ordered ZnTe0.75Se0.25 (P-43m, cubic); r2SCAN+rVV10 and r2SCAN; highest thickness-shear piezoelectric coupling K²: 0.1 %; largest thin-film piezoelectric coefficient e_31,f: 0.05 C m⁻²; largest piezoelectric energy harvesting (PEH) figure of merit: 0 GPa
Mg2Co3O8 (P63mc, hexagonal); r2SCAN+U and HSE06; highest thickness-shear piezoelectric coupling K²: 0.8 %; largest thin-film piezoelectric coefficient e_31,f: 0.29 C m⁻²; largest piezoelectric energy harvesting (PEH) figure of merit: 1.4 GPa
BiCrTiO6 (P42nm, tetragonal); r2SCAN+U and HSE06; highest thickness-shear piezoelectric coupling K²: 2.7 %; largest thin-film piezoelectric coefficient e_31,f: 1.01 C m⁻²; largest piezoelectric energy harvesting (PEH) figure of merit: 4.6 GPa
Cu2MnGeS4 (I-42m); r2SCAN and HSE06; highest thickness-shear piezoelectric coupling K²: 0.5 %; largest thin-film piezoelectric coefficient e_31,f: 0.14 C m⁻²; largest piezoelectric energy harvesting (PEH) figure of merit: 0.28 GPa
SrMgSF2 (P4mm, tetragonal); r2SCAN; highest thickness-shear piezoelectric coupling K²: 26.7 %; largest thin-film piezoelectric coefficient e_31,f: 1.39 C m⁻²; largest piezoelectric energy harvesting (PEH) figure of merit: 19.6 GPa
LiTcO4·3H2O (P63mc, hexagonal); r2SCAN+rVV10 and r2SCAN; highest thickness-shear piezoelectric coupling K²: 0.1 %; largest thin-film piezoelectric coefficient e_31,f: 0.04 C m⁻²; largest piezoelectric energy harvesting (PEH) figure of merit: 0.03 GPa
BaAg2SnSe3S (P1, triclinic); r2SCAN+rVV10 and r2SCAN; highest thickness-shear piezoelectric coupling K²: 1.4 %; largest thin-film piezoelectric coefficient e_31,f: 0.24 C m⁻²; largest piezoelectric energy harvesting (PEH) figure of merit: 0.57 GPa
MgS (R3m); r2SCAN; highest thickness-shear piezoelectric coupling K²: 6.6 %; largest thin-film piezoelectric coefficient e_31,f: 0.41 C m⁻²; largest piezoelectric energy harvesting (PEH) figure of merit: 2.8 GPa
Ba2YInTe5 (Cmc21, orthorhombic); r2SCAN+rVV10 and r2SCAN; highest thickness-shear piezoelectric coupling K²: 0.9 %; largest thin-film piezoelectric coefficient e_31,f: 0.28 C m⁻²; largest piezoelectric energy harvesting (PEH) figure of merit: 0.64 GPa
SrCaMnGaO5 (C2, monoclinic); r2SCAN+U and HSE06; highest thickness-shear piezoelectric coupling K²: 3.9 %; largest thin-film piezoelectric coefficient e_31,f: 0.78 C m⁻²; largest piezoelectric energy harvesting (PEH) figure of merit: 4.4 GPa
WSe2 (P-6m2); r2SCAN+rVV10 and r2SCAN; highest thickness-shear piezoelectric coupling K²: 0.3 %; largest thin-film piezoelectric coefficient e_31,f: 0.21 C m⁻²; largest piezoelectric energy harvesting (PEH) figure of merit: 0.34 GPa
ZnTiN2 (Pna21); r2SCAN; highest thickness-shear piezoelectric coupling K²: 2.5 %; largest thin-film piezoelectric coefficient e_31,f: 0.78 C m⁻²; largest piezoelectric energy harvesting (PEH) figure of merit: 4.1 GPa